First-principles data

We ran evGW0@PBEsol on SbSe11Cl6 (space group P1) (close pair) (remark: doubtful: the cells may differ in a second way, such as a distortion that only some of them made, so their differences needn't come from the stated change) and found that its calculated maximum bandgap in the neighbourhood of the Fermi energy is 1.043 eV and its calculated highest occupied to lowest unoccupied eigenvalue gap is 1.043 eV.
We ran HSE06 hybrid DFT on K substituting for Rb in RbMgCrF6 (space group P312) (16.7% K) and found that its calculated maximum bandgap in the neighbourhood of the Fermi energy is 5.954 eV, its calculated highest occupied to lowest unoccupied eigenvalue gap is 5.954 eV, its total spin magnetic moment of the cell is 18 μ_B and its largest atomic spin magnetic moment is 2.584 μ_B.
When NbCuK2S4 (space group Fddd) is calculated with r2SCAN meta-GGA, the calculated maximum bandgap in the neighbourhood of the Fermi energy is 2.217 eV and the calculated highest occupied to lowest unoccupied eigenvalue gap is 2.217 eV.
We ran HSE06 hybrid DFT on Cl replacing S (ClS) (next to 2 Cu) in Bi2CuCsS4 (space group Cmcm) (12.5% Cl substitution) and found that its calculated maximum bandgap in the neighbourhood of the Fermi energy is 1.083 eV, its calculated highest occupied to lowest unoccupied eigenvalue gap is 0.000 eV, its total spin magnetic moment of the cell is 1 μ_B and its largest atomic spin magnetic moment is 0.217 μ_B.
When Co replacing Ag (CoAg) in AgNCO (space group R-3) (8.33% Co substitution) is calculated with HSE06 hybrid DFT, the calculated maximum bandgap in the neighbourhood of the Fermi energy is 2.855 eV, the calculated highest occupied to lowest unoccupied eigenvalue gap is 2.855 eV, the total spin magnetic moment of the cell is 2 μ_B and the largest atomic spin magnetic moment is 1.926 μ_B.
When Pb replacing Sr (PbSr) (site 2 of 2) in Sr2GeS4 (space group P2_1/m) (1 of 8 replaced) is calculated with DFT-LDA, the calculated maximum bandgap in the neighbourhood of the Fermi energy is 1.917 eV and the calculated highest occupied to lowest unoccupied eigenvalue gap is 1.917 eV.
When K3BAs2 (space group C2/c) is calculated with r2SCAN meta-GGA, the calculated maximum bandgap in the neighbourhood of the Fermi energy is 1.845 eV and the calculated highest occupied to lowest unoccupied eigenvalue gap is 1.845 eV.
We ran GGA-PBEsol on neutral Zn on the Cd site (ZnCd) (site 1 of 2) in Zn3Cd2MgO6 (space group Pm) (24-site supercell) and found that its calculated maximum bandgap in the neighbourhood of the Fermi energy is 0.436 eV and its calculated highest occupied to lowest unoccupied eigenvalue gap is 0.436 eV.